Computed values

Ni2AuInSb [P3m1, #156]; DFT (PBEsol); electronic DOS in a window of about ±0.2 eV centered on the Fermi energy 0.400 states/eV per atom
Sn2PtS5Se [Cm, #8]; DFT-LDA (remark: doubtful: it includes the strain energy of another functional's geometry); ΔE_f -0.51 eV atom⁻¹
InGaN2 [P3m1, #156]; GFN1-xTB (tight binding); cell volume per atom 15.0 Å³ per atom
Ge2In2Te5 [P-3m1, #164]; DFT-LDA; cell volume per atom 28.1 Å³ per atom
cubic perovskite CsCaF3 [Pm-3m, #221], ε_biax = +3% in the (001) plane, all other strains zero; PET-OMAD-S+D3(BJ) (machine-learned potential); strain energy 12.79 meV per atom; ⟨σ_∥⟩ (tension positive) 3.547 GPa
Mg2AsI [R3m, #160], (0001)-plane biaxial strain: +3%; DFT (PBEsol); length of lattice vector a 4.552 Å; c-axis length 21.69 Å; ρ 3.205 g/cm^3; mean nearest-neighbour distance 2.638 Å; shortest center-to-vertex distance in the I coordination polyhedron 2.973 Å; d_max from I to its first coordination shell 3.256 Å
GaAlO3 [R3c], -2% biaxial strain in the (0001) plane; PBE+D3 (remark: doubtful); hole effective mass (harmonic mean over directions) 1.447 m0
InGaAlP3 [P3m1], +2% biaxial strain in the (0001) plane; GW (G₀W₀@PBE); calculated E_g (direct) 1.740 eV
TaRuCo2 [P4/mmm, #123]; MACE-MPA-0 (machine-learned potential); min. optical phonon freq. at Γ (imag. as negative) 89.75 1/cm
Li2TaOsO6 [R3, #146], ε_biax = +2.4% in the (0001) plane, all other strains zero; PET-OMat-S (machine-learned potential); strain energy 10.74 meV per atom; ⟨σ_∥⟩ (tension positive) 6.428 GPa
PtSi [P213]; DFT (PBE); min. optical phonon freq. at Γ (imag. as negative) 52.12 1/cm
Zr4Mo5Fe3 [C2/m, #12], -1% strain applied along the [010] axis; EAM (force field); strain energy 1.187 meV per atom; applied uniaxial stress (σ > 0 for tension) -2.340 GPa
Sn3GeO4, two-dimensional crystal; DFT (PBE); length of lattice vector a 5.358 Å; mean nearest-neighbour distance 2.165 Å; height difference Δz between the highest and lowest atoms 2.410 Å
Mn2V4O13 [Fmmm]; PBE+U; ΔE_f -2.13 eV atom⁻¹
LaLuO3 [P3m1], +2% biaxial strain in the (0001) plane; MACE-MPA-0+D3(BJ) (machine-learned potential); strain energy 8.306 meV per atom; ⟨σ_∥⟩ (tension positive) 4.512 GPa
HfZrO4 [P21/m], +2% biaxial strain in the (001) plane; DFT (PBEsol); d_max from Hf to its first coordination shell 2.070 Å; strain perpendicular to the (001) plane -1.519 %